We ran r2SCAN meta-GGA on a neutral Cu vacancy in CaCu4Si3 (P4/mmm) (32-atom cell, from the pure elements) and found that its E<sub>f</sub> is 1.36 eV.
We ran mBEEF on neutral Rh on the Zn site (RhZn) (next to 12 Zn) in RhZn<sub>7</sub> (Fm-3m, #225) (32-atom supercell, Rh-rich conditions) (remark: doubtful: it includes the strain energy of another functional's geometry) and found that its E<sub>f</sub> is -1.55 eV.
When neutral interstitial H (H<sub>i</sub>) in Fr<sub>2</sub>ZnTe<sub>2</sub> (C2/c, #15) (30-atom supercell, referenced to the pure elements) is calculated with r2SCAN+D3(BJ)-ATM (remark: doubtful: it includes the strain energy of another functional's geometry), the E<sub>f</sub> is 1.96 eV.
When a neutral Co interstitial in Rb2CoSe2 (Ibam) (30-atom cell, from the pure elements) is calculated with r2SCAN meta-GGA (remark: not the ground state), the E<sub>f</sub> is 1.91 eV.
When a neutral Pd vacancy (site 4 of 5) in CrPd14Ag (P4/mmm) (32-atom cell, from the pure elements) is calculated with HSE06 hybrid DFT (remark: doubtful: it includes the strain energy of another functional's geometry), the E<sub>f</sub> is 1.09 eV.
When a neutral Ge vacancy defect (VGe) (site 4 of 4) in La<sub>2</sub>FeGe<sub>4</sub> (Amm2, #38) (35-atom supercell, referenced to the pure elements) is calculated with r2SCAN meta-GGA (remark: doubtful), the E<sub>f</sub> is 1.43 eV.
When a neutral O vacancy in Mg2Sc6CO (Fm-3m) (40-atom cell, from the pure elements) is calculated with r2SCAN meta-GGA, the E<sub>f</sub> is 6.86 eV.
We ran DFT (PBEsol) on a neutral K vacancy defect (VK) in K<sub>2</sub>Li<sub>2</sub>HfSe<sub>4</sub> (C2/m, #12) (27-atom supercell, referenced to the pure elements) and found that its E<sub>f</sub> is 2.91 eV.
We ran OFR2 on a neutral Ta vacancy (next to 1 Mo and 7 W) in Ta6W5Mo (Immm) (24-atom cell, from the pure elements) (remark: doubtful: it includes the strain energy of another functional's geometry) and found that its E<sub>f</sub> is 5.03 eV.
When a neutral Ga vacancy in Fe2NiGa (P4/mmm) (32-atom cell, from the pure elements) is calculated with GAM (remark: doubtful: it includes the strain energy of another functional's geometry), the E<sub>f</sub> is 3.42 eV.
We ran DFT-LDA on a neutral P vacancy defect (VP) (site 6 of 6) in In<sub>3</sub>GaAl<sub>2</sub>P<sub>6</sub> (Cm, #8) (36-atom supercell, referenced to the pure elements) (remark: doubtful: it includes the strain energy of another functional's geometry) and found that its E<sub>f</sub> is 3.04 eV.
When a neutral Cu vacancy defect (VCu) (next to 12 Au) in Au<sub>8</sub>Cu<sub>3</sub> (C2/m, #12) (33-atom supercell, Cu-rich conditions) is calculated with rev-vdW-DF2 (remark: doubtful: it includes the strain energy of another functional's geometry), the E<sub>f</sub> is 0.65 eV.
When a neutral Ag vacancy defect (VAg) in Mg<sub>8</sub>YAg<sub>4</sub> (C2/m, #12) (26-atom supercell, referenced to the pure elements) is calculated with r2SCAN meta-GGA, the E<sub>f</sub> is 1.37 eV.
We ran MACE-MPA-0 (machine-learned potential) on a neutral Te vacancy defect (VTe) (site 1 of 2) in La<sub>8</sub>SnSb<sub>3</sub>Te<sub>4</sub> (R-3m, #166) (32-atom supercell, referenced to the pure elements) and found that its E<sub>f</sub> is 4.05 eV.
When a neutral Br vacancy defect (VBr) in RbO<sub>4</sub>Br (Pnma, #62) (48-atom supercell, referenced to the pure elements) is calculated with MS0 (remark: doubtful: it includes the strain energy of another functional's geometry), the E<sub>f</sub> is 0.43 eV.
We ran r2SCAN+rVV10 on a neutral Ag vacancy defect (VAg) in Ru<sub>6</sub>IrAg (P4/mmm, #123) (32-atom supercell, referenced to the pure elements) and found that its E<sub>f</sub> is 1.47 eV.
We ran r2SCAN meta-GGA on a neutral Ge vacancy defect (VGe) (next to 2 Ge, 2 Pd and 4 Pt) in Pt<sub>7</sub>PdGe<sub>3</sub>Si<sub>5</sub> (Pm, #6) (32-atom supercell, referenced to the pure elements) and found that its E<sub>f</sub> is 0.49 eV.
When a neutral Ag vacancy (14-fold site) in BaAg6P2 (P4/mmm) (36-atom cell, from the pure elements) is calculated with r2SCAN+SOC (remark: doubtful: it includes the strain energy of another functional's geometry), the E<sub>f</sub> is 0.92 eV.
When a neutral Ta-on-V antisite in VHfTaC3 (P3m1) (24-atom cell, from the pure elements) is calculated with PET-OMat-S (machine-learned potential), the E<sub>f</sub> is -0.43 eV.
When neutral Mg on the Al site (MgAl) in Mg<sub>2</sub>IrAl<sub>3</sub> (R-3m, #166) (24-atom supercell, referenced to the pure elements) is calculated with DFT (PBEsol), the E<sub>f</sub> is 0.46 eV.
We ran r2SCAN meta-GGA on a neutral Si vacancy defect (VSi) in tricopper silicide (C2/m, #12) (32-atom supercell, Cu-rich conditions) and found that its E<sub>f</sub> is 0.54 eV.
We ran DFT (PBEsol) on a neutral C interstitial in YRu2GeC (Cmcm) (30-atom cell, from the pure elements) and found that its E<sub>f</sub> is 1.61 eV.
We ran HSE06 hybrid DFT on a neutral Si vacancy defect (VSi) (next to 3 C) in Si<sub>4</sub>C<sub>3</sub>Ge (Pmn2<sub>1</sub>, #31) (32-atom supercell, referenced to the pure elements) (remark: doubtful: it includes the strain energy of another functional's geometry) and found that its E<sub>f</sub> is 1.05 eV.
We ran HSE06 hybrid DFT on neutral Zn on the N site (ZnN) in zinc titanium nitride (I-42d, #122) (40-atom supercell, referenced to the pure elements) (remark: doubtful: it includes the strain energy of another functional's geometry) and found that its E<sub>f</sub> is 6.28 eV.
When a neutral Se vacancy defect (VSe) in SrCaSSe (R3m, #160) (28-atom supercell, referenced to the pure elements) is calculated with DFT (PBEsol), the E<sub>f</sub> is 4.57 eV.
We ran DFT (PBEsol) on a neutral Y-on-In antisite (site 1 of 2) in YSc3In2N6 (P3m1) (48-atom cell, from the pure elements) and found that its E<sub>f</sub> is -3.90 eV.
We ran HSE06 hybrid DFT on a neutral Cr interstitial in CrSnO2 (P63/mmc) (32-atom cell, from the pure elements) (remark: doubtful: it includes the strain energy of another functional's geometry) and found that its E<sub>f</sub> is 2.78 eV.
We ran SCAN+rVV10 on a neutral Sc vacancy (next to 6 N) in Sc3SnCN (P-3m1) (36-atom cell, from the pure elements) (remark: doubtful: it includes the strain energy of another functional's geometry) and found that its E<sub>f</sub> is 4.22 eV.
We ran r2SCAN+rVV10 on a neutral native Mn interstitial (Mn<sub>i</sub>) in MnGaGe (I4/mmm, #139) (30-atom supercell, referenced to the pure elements) (remark: doubtful: it includes the strain energy of another functional's geometry) and found that its E<sub>f</sub> is 0.29 eV.
When a neutral N vacancy defect (VN) (site 1 of 8) in HfTa<sub>2</sub>Nb<sub>5</sub>N<sub>8</sub> (P1, #1) (32-atom supercell, referenced to the pure elements) is calculated with DFT (PBEsol), the E<sub>f</sub> is 3.01 eV.
We ran r2SCAN meta-GGA on a neutral In vacancy defect (VIn) in Mg<sub>7</sub>In (C2/m, #12) (32-atom supercell, In-rich conditions) and found that its E<sub>f</sub> is 1.50 eV.
We ran vdW-DF2 on a neutral N vacancy (site 3 of 3) in In2NAs (P1) (24-atom cell, from the pure elements) (remark: doubtful: it includes the strain energy of another functional's geometry) and found that its E<sub>f</sub> is -0.25 eV.